Computed values

formula  space group  system  theory  remark  result
4H-SiC  P63mc  interstitial Cu, 4H polytype, charge +1, no free-carrier scattering, 1e20 defects/cm³  HSE06 (partly with r2SCAN force constants) + T-matrix and Boltzmann transport  the same calculation in r2SCAN missed its lab check on dopants that give free carriers; the defect's scattering is probably a little low; from a small supercell, whose images affect the defect strongly  lattice thermal conductivity at 300 K (perpendicular to c) 201 W/(m K); lattice thermal conductivity at 300 K (along c) 173 W/(m K)
cubic diamond (carbon)  -  Ca substitutional, charge state -1, 1 unpaired electron, free-carrier scattering neglected  r2SCAN + T-matrix and Boltzmann transport  this method missed its lab check on dopants that give free carriers; leaves out scattering by the defect's spin or reorientation  lattice thermal conductivity at 300 K (1e17 defects/cm³) 2320 W/(m K); lattice thermal conductivity at 300 K (1e18 defects/cm³) 2140 W/(m K); lattice thermal conductivity at 300 K (1e19 defects/cm³) 1410 W/(m K); lattice thermal conductivity at 300 K (1e20 defects/cm³) 455 W/(m K)